Q: What does r2SCAN, with independent particles give for BeTa4Se4S4 (#216)?
A: The imaginary part of the film's refractive index at 193 nm is 2.46, the refractive index n of the film at 193 nm is 2.58 and the thickness for OD 3 at 193 nm is 41 nm.